Calculated properties

Compound  Space group  System  expt.  Theory  Result
gallium arsenide  -  +1.6% uniaxial strain along [110]  unstrained GaAs (sphalerite, F-43m): band gap = 1.42 eV (298 K)  r2SCAN0  calculated minimum direct band gap 1.765 eV
Na2ZnHfO4  C2/m, #12  +1.2% shear strain between [010] and [100]  -  DFT-PBEsol  ΔE vs. the undeformed cell 0.239 meV atom⁻¹; τ_shear 0.535 GPa